Calculated properties

Formula & Symmetry & System & Functional & Remark & Result \\
\hline
orthorhombic Si2CN4 & Aea2 & P_C & r²SCAN & this charge state isn't settled & r_min(P–N), charge state q = -3 1.56 Å; phosphorus displacement from the lattice site in the -3 charge state 1.19 Å \\
monoclinic ordered Sc0.125Al0.875N & Cm & P_Sc, chemically ordered alloy & r²SCAN & - & r_min(P–N), charge state q = +2 1.69 Å; phosphorus displacement from the lattice site in the +2 charge state 0.05 Å; r_min(P–N), charge state q = 0 1.76 Å; phosphorus displacement from the lattice site in the 0 charge state 0.03 Å \\
anosovite-type Ta3N5 & - & P_N, site 8f (4 × Ta, mean bond length 2.12 Å) & r²SCAN & - & r_min(P–N), charge state q = +6 1.63 Å; phosphorus displacement from the lattice site in the +6 charge state 2.02 Å; r_min(P–N), charge state q = +4 1.70 Å; phosphorus displacement from the lattice site in the +4 charge state 2.03 Å; r_min(P–Ta), charge state q = 0 2.30 Å; phosphorus displacement from the lattice site in the 0 charge state 0.47 Å \\
Si2ON2 & Cmc21 & P on O's site & DD-RSH-CAM & - & r_min(P–N), charge state q = +3 1.90 Å; phosphorus displacement from the lattice site in the +3 charge state 2.04 Å; r_min(P–N), charge state q = +2 1.90 Å; phosphorus displacement from the lattice site in the +2 charge state 1.37 Å; r_min(P–Si), charge state q = +1 2.10 Å; phosphorus displacement from the lattice site in the +1 charge state 1.12 Å \\
β-Si3N4 & - & P_N, Wyckoff letter h, multiplicity 6, 3-fold coordinated by Si, mean bond length 1.74 Å & DD-RSH-CAM & this charge state isn't settled & r_min(P–N), charge state q = +4 1.91 Å; phosphorus displacement from the lattice site in the +4 charge state 1.61 Å; r_min(P–N), charge state q = +3 1.93 Å; phosphorus displacement from the lattice site in the +3 charge state 1.41 Å; r_min(P–Si), charge state q = +2 2.22 Å; phosphorus displacement from the lattice site in the +2 charge state 1.10 Å \\
GaN (gallium nitride) & - & P_i & HSE & the guest may have taken a host atom's site & r_min(P–N), charge state q = +5 1.67 Å \\
BN & F-43m & interstitial P & HSE & - & r_min(P–N), charge state q = -1 1.52 Å \\
YAl3N4 & Cm & P on Al's site, an ordered alloy, on the 2a site with 4 N neighbours at a mean 1.96 Å & HSE & this charge state isn't settled & r_min(P–N), charge state q = -3 1.77 Å; phosphorus displacement from the lattice site in the -3 charge state 0.80 Å; r_min(P–N), charge state q = -4 1.86 Å; phosphorus displacement from the lattice site in the -4 charge state 0.92 Å \\